{"formula": "monoclinic Sr3AlN3 (001) surface", "sg": "C2/m, #12", "xc": "the study of adsorption in HSE06+D4 (starting from r2SCAN+rVV10's structures)", "adsorption energy of O by HSE06+D4 [eV]": 0.40}
{"formula": "bismuthinite (Bi2S3)", "sg": "Pnma, #62", "xc": "the study of doping limits (r2SCAN+rVV10, against HSE06's band edges)", "p-type doping limit above the valence-band top [eV]": 0.53, "n-type doping limit below the conduction-band bottom [eV]": 0.07}
{"formula": "MnN", "sg": "P4/mmm", "case": "(100) surface", "xc": "r2SCAN", "adsorption energy of whole H2O in r2SCAN [eV]": -0.41}
{"formula": "Ga7RhTi8O28", "sg": "P1", "xc": "HSE06", "volume [Å³/atom]": 12.7}
{"formula": "trigonal Ti5Ag4", "sg": "P3m1, #156", "xc": "r2SCAN", "density [g/cm³]": 7.15, "energy above competing phases [meV/atom]": 85, "cohesive energy [eV/atom]": 3.84, "states at Fermi level [per eV per atom]": 0.62}
{"formula": "monoclinic CuCo4Rh2Te12", "sg": "C2/m, #12", "xc": "r2SCAN+rVV10", "density [g/cm³]": 7.99, "energy above competing phases [meV/atom]": 33, "cohesive energy [eV/atom]": 3.71, "states at Fermi level [per eV per atom]": 0.45}
{"formula": "monoclinic LiCuSiS3", "sg": "Cc, #9", "xc": "r2SCAN+rVV10", "bulk modulus [GPa]": 62}
{"formula": "monoclinic PbSi2O5", "sg": "P21/c, #14", "xc": "HSE06", "volume [Å³/atom]": 14.4}